First-principles data

We ran RS-DDH on Au<sub>3</sub>VTe<sub>4</sub> (P-43m) and found that its calculated lowest direct bandgap is 1.134 eV.